Calculated properties

We ran SCAN on MnNbZn4 (space group F-43m) (on the lattice of TiNbZn4) and found that its total magnetic moment per atom is 0.12 μB/atom.
We ran r²SCAN+rVV10 on CuFeBr2I2 (space group P1) (+2% biaxial strain in the (001) plane) and found that its total magnetic moment per atom is 0.00 μB/atom.
When CoNi4Cu2 (space group C2/m) is calculated with DFT-LDA, the total magnetic moment per atom is 0.48 μB/atom.
We ran DFT (PBEsol) on Sr2CuNiO3Se (space group P4/nmm) and found that its total magnetic moment per atom is 0.14 μB/atom.
We ran r2SCAN meta-GGA on RbPuCO5 (space group P63/mmc) and found that its total magnetic moment per atom is 0.38 μB/atom.
We ran HSE06 hybrid DFT on Cr2OTeBr2 (space group Pmmn) (at 1 GPa) and found that its total magnetic moment per atom is 1.06 μB/atom.
When FeSnPb (space group Ima2) (spins alternating (001) planes) is calculated with DFT (PBEsol), the total magnetic moment per atom is 0.00 μB/atom.
When V2CrB6 (space group P6/mmm) is calculated with DFT (PBEsol), the total magnetic moment per atom is 0.08 μB/atom.